Simulation summary

| formula | case | theory | remark | result |
|---|---|---|---|---|
| thermal ABC-type ALD of NiSi (A = Ni(PF₃)₄, B = Si₂Cl₆, C = H₂) on Ni/Si-terminated NiSi(111) | doses: 10 Pa for 2 s then 100 Pa for 10 s then 100 Pa for 10 s, with 5 s purges | a mean-field microkinetic model on RPBE//rev-vdW-DF2 (worse than guessing on published processes) | this model missed its lab check; no growth of NiSi; that may be false, as this functional puts deposition too far uphill | net GPC (Ni, 100 °C) 0.00 atoms/nm²; net GPC (Si, 100 °C) 0.00 atoms/nm²; net GPC (Ni, 200 °C) 0.00 atoms/nm²; net GPC (Si, 200 °C) 0.00 atoms/nm²; net GPC (Ni, 300 °C) 0.00 atoms/nm²; net GPC (Si, 300 °C) 0.00 atoms/nm² |
| Ni-terminated Ni₂Si(100) surface (δ phase, cell edges b < a < c) exposed in turn to NiCl₂, SiH₄ and H₂ during thermal ALD of Ni₂Si | doses: 10 Pa for 2 s then 100 Pa for 10 s then 100 Pa for 10 s, with 5 s purges | a mean-field microkinetic model on RPBE//rev-vdW-DF2 (worse than guessing on published processes) | this model missed its lab check; growth from the precursor alone may be false; some by-products' volatility is assumed; saturation is unsure, as dense layers rebuild the surface; unlimited, CVD-like growth from an endless supply of gas, off the film's composition; the amount may depend on the film's assumed reach | net GPC (Ni, 400 °C) 34 atoms/nm²; net GPC (Si, 400 °C) 69 atoms/nm² |
| thermal ALD of NiSi₂ on Si-terminated NiSi₂(111) using NiCp2 followed by SiH₃Cl | doses: 10 Pa for 2 s then 100 Pa for 10 s, with 5 s purges | a mean-field microkinetic model on RPBE//rev-vdW-DF2 (worse than guessing on published processes) | this model missed its lab check; growth from the precursor alone may be false; the model has no sink for the precursor's carbon, so any that stays limits growth; some by-products' volatility is assumed; saturation is unsure, as dense layers rebuild the surface; no growth of NiSi2; that may be false, as this functional puts deposition too far uphill | net GPC (Ni, 100 °C) 0.00 atoms/nm²; net GPC (Si, 100 °C) 0.00 atoms/nm²; net GPC (Ni, 200 °C) 0.00 atoms/nm²; net GPC (Si, 200 °C) 0.00 atoms/nm²; net GPC (Ni, 300 °C) 0.00 atoms/nm²; net GPC (Si, 300 °C) 0.00 atoms/nm² |